Simulation summary

HSE06 gives ordered BaSr1.5Ca0.5SiO5 (Pmc21) a theoretical E_gap of 5.44 eV.

r²SCAN predicts that LuAu3O6 (P3121) has an enthalpy of formation of -1.10 eV/atom.

r²SCAN gives Mo4C3 (P63/mmc) (without spin polarization) an enthalpy of formation of -0.06 eV/atom.

r²SCAN gives Ru2PtZn6 (I4/mmm) a mass density of 10.64 g/cc, an E_compound − E_competing phases of 130 meV/atom, an atomization energy per atom of 3.16 eV/atom and a D(E_F) of 0.48 per eV per atom.